Fe₂CoCu (Pmmm), (110) face, 8.3 Å thick by PBE -> D(E) averaged from about 0.2 eV below to about 0.2 eV above EF 1.020 states/eV per atom, spin polarisation near the Fermi level -63.50 %, largest local spin magnetic moment μ_spin 2.727 Bohr magnetons
Zn2Al3 (Immm), (010) surface, 14.2 Å film by PET-MAD-S 1.6 (machine-learned potential) -> surface energy γ 1.1 J m-2